Task: estimate the r2SCAN result for neutral V_{Si} in cubic As4Si3 (P-43m, cubic) (28-atom supercell, As-rich conditions).
Answer: formation energy E_f 1.01 eV